According to r²SCAN, In$_4$GeS$_3$ in I4/mmm has a volume of 22.1 Å³/atom.
At the r²SCAN level, MgBe2Te3 in Cmc21 shows a density of 4.53 g/cm³, an energy above competing phases of 34 meV/atom and a cohesive energy of 3.32 eV/atom.
At the AFQMC on cohesion (against r²SCAN) level, Mg$_2$NbN$_3$ in C2/c shows a correction by AFQMC to the cohesive energy of 0.06 eV per atom.
According to r²SCAN, MnIr$_3$ in Pm$\bar{3}$m has a magnetic moment of 0.00 μB/atom.
According to r²SCAN, Ti$_6$GaSb in Pm$\bar{3}$ has a largest atomic moment of 0.67 μB, a magnetisation of 0.00 T, a size of the spin polarisation at Fermi level of 0.00 % and a lead of parallel spins over the best other order of -7 meV per magnetic atom.
At the r²SCAN level, Zr$_5$In$_3$Ga in P6$_3$/mcm shows a density of 7.39 g/cm³, an energy above competing phases of -10 meV/atom, a cohesive energy of 4.75 eV/atom and a states at Fermi level of 0.79 per eV per atom.
According to optB86b-vdW, Ba$_2$Zn in I4/mmm has a volume of 41.0 Å³/atom.
According to r²SCAN, ScAu2In in Fm-3m has a shear modulus of 25 GPa and a Young's modulus of 71 GPa.
According to HSE, Zn$_2$HfO$_4$ in P4$_3$22 has a theoretical band gap of 4.64 eV.
According to r²SCAN+rVV10, LaO(O$_2$) in Cmcm has a formation energy of -2.37 eV/atom.
According to the RPA on a reaction (on r²SCAN's orbitals), Fe$_5$Co$_6$Ge in Immm has an energy given off on taking up solid S by the RPA of 0.76 eV per S atom.
According to r²SCAN, CsCl-type SmCd in Pm-3m has a bulk modulus of 56 GPa.
According to r²SCAN, LuFe$_2$ in P6$_3$/mmc has a bulk modulus of 97 GPa.
According to PBE0, TiV$_2$O$_4$ in Fd$\bar{3}$m has a theoretical band gap of 2.95 eV.
At the r²SCAN level, LiPrGe$_2$ in Pnma shows a density of 5.76 g/cm³, an energy above competing phases of -57 meV/atom and a states at Fermi level of 0.27 per eV per atom.
At the r²SCAN level, the (110) surface of V7W2Mo2 in C2/m shows a surface energy of 3.01 J/m2.